With hybrid DFT (HSE06), we obtain for RuOs3P2O10 (C2/m) a calculated bandgap of 0.00 eV.
With DFT (r2SCAN), we obtain for the neutral Mg vacancy (site 1 of 2) in Mg3Pb4S7 (magnesium lead sulfide) (R-3m) (42-atom supercell) an average outward displacement of the defect's nearest neighbors of 0.178 Å and a max. displacement of host atoms of 0.211 Å.
Calculations on HfIrCu4 (F-43m) with DFT-PBEsol yield a density of states N(E) averaged over approximately E_F ± 0.4 eV of 0.610 states/eV per atom.
Calculations on AgInTiS3 (silver indium titanium sulfide) (Cmcm) with mBEEF (remark: doubtful: it includes the strain energy of another functional's geometry) yield a formation energy of -0.84 eV per atom.
Calculations on Y6GeTe3Se2 (C2/m) with DFT-PBEsol yield a bulk modulus B of 72 GPa.
Calculations on Ti3TaAl2N2 (titanium tantalum aluminum nitride) (P3m1) with hybrid DFT (HSE06) yield a density of states N(E) averaged over approximately E_F ± 0.4 eV of 0.326 states/eV per atom.
With HISS, we obtain for a (010)-oriented film of intermetallic Sc2Ni2Zn (thickness t ≈ 8 Å (ordered-cell indices), Pt substitution at the outermost Ni sites) (remark: doubtful) an electron work function of 4.15 eV.
Calculations on intermetallic CoPd4Al5 (110) (P4/mmm) (thickness t = 4.2 Å) with hybrid DFT (HSE06) yield a density of states N(E) averaged over approximately E_F ± 0.2 eV of 0.254 states/eV per atom, a spin polarization ratio near the Fermi energy of 3.28 % and a maximum local spin moment of 1.788 μ_B.
With DD-PBE0, we obtain for Cu2Ga2S3Te (C2) a calculated largest energy gap near the Fermi level of 1.457 eV and a calculated gap between the highest occupied and lowest unoccupied levels of 1.457 eV.
With hybrid DFT (HSE06), we obtain for W substituting for Cd in wurtzite CdS (P63mc) (1 in 18) a calculated gap between the highest occupied and lowest unoccupied levels of 0.000 eV.
With DFT-PBEsol, we obtain for the neutral Zn vacancy (next to 2 Ni and 8 Zn) in intermetallic HfNiZn11 (P-1) (26-atom supercell) a density of states N(E) averaged over approximately E_F ± 0.4 eV of 0.361 states/eV per atom.
Calculations on the neutral K vacancy (site 1 of 2) in K2TaNbO6 (potassium tantalum niobium oxide) (Cm) (30-atom supercell) with hybrid DFT (HSE06) yield a calculated gap between the highest occupied and lowest unoccupied levels of 0.000 eV and a maximum local spin moment of 0.084 μ_B.